{"formula": "CaMnCl6", "sg": "C2, no. 5", "case": "nanosheet, 2-layer stack", "xc": "r2SCAN+rVV10", "mean electron effective mass [m_e]": 5.27}
{"formula": "CsNa2SbSe4", "sg": "I-42m, no. 121", "case": "neutral Sb-on-Na antisite defect, pure-element reservoirs, 32-atom supercell", "xc": "hybrid DFT (HSE06)", "remark": "doubtful: it includes the strain energy of another functional's geometry", "formation energy [eV]": 3.46}